derived from DFT (r²SCAN) run on aluminum tungsten oxide (Al2WO6) [P42/mnm, no. 136] finished: band gap of the r2SCAN run from which G0W0 starts = 1.98 eV